rock salt zinc(II) oxide
functional: DFT-PBE
density: 6.620 g/cm³
mean distance to the nearest neighbour: 2.169 Å
lattice constant a: 4.338 Å
mean distance from the Zn site to its 6 nearest neighbours: 2.169 Å
experiment: density 6.91 g/cm³ (rock salt), a = 4.27 Å (rock salt, 298 K, high-pressure phase, extrapolated to zero pressure, high-pressure X-ray diffraction)

MnNi₂Sb (P4/mmm), P4/mmm ordered phase, 33% dissimilar pairs
functional: DFT (LDA)
density: 9.182 g/cm³
mean distance to the nearest neighbour: 2.507 Å